MgRh2AgB (P4/mmm) by SevenNet-l3i5 (machine-learned potential) (remark: without LO-TO splitting) => top zone-centre optical mode 634 cm^-1
LaRu2P2 (I4/mmm) by r2SCAN meta-GGA => lowest zone-center optical phonon frequency (negative if imaginary) 88.47 cm^-1
cadmium tin arsenide (P-4m2), +2.4% (001) biaxial strain by mBEEF => strain energy per atom 6.230 meV/atom, direction-averaged in-plane stress σip (positive for tension) 1.618 GPa
Ca2Co4B4ON (Cmmm), -2.4% uniaxial strain along [100] by r2SCAN meta-GGA => density of states N(E) averaged over approximately EF ± 0.4 eV 0.480 states/eV per atom, strain energy per atom 6.329 meV/atom, tension-positive uniaxial stress -8.604 GPa
BaTa2S6 (P-31m) by r2SCAN meta-GGA => lowest zone-center optical phonon frequency (negative if imaginary) -58.88 cm^-1
CaMgAu2Si (I-4m2), at the lattice parameters of CaMgAu2Al by BEEF-vdW => density of states N(E) averaged over approximately EF ± 0.2 eV 0.545 states/eV per atom
W2RhCuAl8 (P312) by HSE06 hybrid DFT => computed bandgap energy 0.00 eV
LiTiNO (P-6m2) by r2SCAN50 => computed bandgap energy 4.46 eV
InNbF6 (Fm-3m) by r2SCAN meta-GGA => atomic volume 25.3 A^3/atom
LaPdIn3 (I4mm) by rVV10 => density of states N(E) averaged over approximately EF ± 0.2 eV 0.495 states/eV per atom
ZrNbN2 (P-6), at the lattice parameters of ZrWN2 by r2SCAN meta-GGA => electron-phonon resistivity at 300 K 86.2 micro-ohm cm
Mg3Zn3S2Te3Se (Cm) by GGA-PBEsol (remark: without LO-TO splitting) => top zone-centre optical mode 327 cm^-1
BaCdOS (P63mc) by mTASK (remark: doubtful) => harmonic mean of the directional hole effective masses 2.799 m0
Cu2MoBr6 (R-3), -2.4% (0001) biaxial strain by PBEsol+DMFT => max. long-lived d moment (PM state) 2.129 Bohr magnetons, maximum short-time (τ = 0) d-shell moment 2.598 Bohr magnetons
CsTaAs2 (I-42d) by r2SCAN meta-GGA (remark: doubtful: the gap is so narrow that the bands may be inverted) => electron effective mass m* 0.36 m0
MgNiAgIn (F-43m) by AM05 => density of states N(E) averaged over approximately EF ± 0.2 eV 0.384 states/eV per atom, Fermi-surface average of vF 8.835 10⁵ m/s
PdGa (Pm-3m) by r2SCAN meta-GGA => density of states N(E) averaged over approximately EF ± 0.4 eV 0.334 states/eV per atom, highest Γ-point phonon frequency of the simulation cell 188.4 cm^-1
Rb2CuF5 (P4/mmm) by SevenNet-l3i5 (machine-learned potential) (remark: not the ground state) => second-order elastic constant C44 10.53 GPa, VRH Poisson's ratio 0.274, longitudinal wave speed cL in a polycrystal 3.173 km/s, aggregate shear-wave velocity VS 1.770 km/s, ΘD (elastic) 219.5 K
SrCu2Al (P63/mmc) by WC => formation enthalpy -0.24 eV/atom
MgCuF4 (P21/c) by DFT-LDA => largest on-site spin moment 0.717 Bohr magnetons
aluminum niobate (F-43m) by B3PW91 => computed bandgap energy 6.87 eV
KInC2O6 (R-3), +1.6% (0001) biaxial strain by evGW0@r2SCAN => computed bandgap energy 6.82 eV
NaLi2LaP2 (P-3m1) by SCAN0 => computed Eg^dir 2.619 eV
NaIrSe2 (R3m) by GGA-PBEsol => atomic volume 20.7 A^3/atom
InAl4AsSb4 (R3m) by PET-OMAD-S (machine-learned potential) => formation enthalpy -0.14 eV/atom
KNaLiVTe4 (I-4) by r2SCAN meta-GGA => atomic volume 34.6 A^3/atom
Al3GaO4 (P1) by GGA-PBEsol => static dielectric constant κ 7.3
HfTiBS (R3m) by HSE06 hybrid DFT => computed bandgap energy 0.00 eV
Sr3Ti2SnO9 (P-3m1), -3.6% uniaxial deformation along [11-20] by r2SCAN meta-GGA => atomic volume 12.2 A^3/atom
PbBi2S4 (R-3m) by r2SCAN+rVV10 => volumetric mass density 6.836 g cm⁻³, mean nearest-neighbour (NN) spacing 2.822 angstrom, lattice constant a 4.062 angstrom, cell parameter along the c axis 38.43 angstrom, mean distance between the lead site and the 6 closest atoms 2.945 angstrom; vs experiment: PbBi2S4 (galenabismuthite, Pnma): density = 7.04 g/cm³ (298 K)
TaRuCoCu (F-43m) by DFT-LDA => formation enthalpy -0.08 eV/atom
LaScAsTe (R3m) by GGA-PBEsol (remark: without LO-TO splitting) => top zone-centre optical mode 234 cm^-1